## Ta2Ni3 (P4/nmm)
MACE-MPA-0 (machine-learned potential) results
ΔEf: -0.3 eV atom⁻¹